DFT results

We ran EAM (force field) on FeCoPd in P3m1, trigonal and found that its atomic volume is 12.7 Å^3/atom.

When a free-standing 2D crystal of PbHgTe2 in P3m1, trigonal (2 layers thick) is calculated with r²SCAN+D3(BJ), the electron affinity is 5.17 eV.

When a FeB-type titanium monosilicide(0 1 0) slab (film thickness 7.2 Å) is calculated with LDA (remark: doubtful: it includes the strain energy of another functional's geometry), the specific surface energy is 2.38 J/m².

When a BeZn2S2Se(0 1 0) slab in Imm2, orthorhombic (film thickness 5.6 Å) is calculated with PBE, the calculated minimum direct band gap is 2.606 eV.